Computed values

We ran rev-vdW-DF2 on solid La(hmds)(C5Me5)2 (molecular solid crystallizing in P-3, primitive cell containing 6 formula units) and found that its average length of the La–N bonds is 2.374 angstrom, its average length of the La–C bonds is 2.860 angstrom, its closest approach of hydrogen atoms in different molecules is 2.13 angstrom, its shortest intermolecular d(C···H) is 2.73 angstrom and its closest approach of carbon atoms in different molecules is 3.41 angstrom.
We ran rev-vdW-DF2 on solid La(C13H28N3)(C5H5)2 (C13H28N3 has SMILES CC(C)N=C([N-]C(C)C)N(C(C)C)C(C)C) (molecular crystal, P21/c symmetry, primitive-cell Z = 4, hypothetical structure with the Y analogue as template) and found that its average length of the La–N bonds is 2.473 angstrom, its average length of the La–C bonds is 2.836 angstrom, its shortest intermolecular d(C···H) is 2.61 angstrom, its closest approach of hydrogen atoms in different molecules is 2.28 angstrom, its closest approach of carbon atoms in different molecules is 3.58 angstrom and its shortest intermolecular d(La···C) is 4.36 angstrom.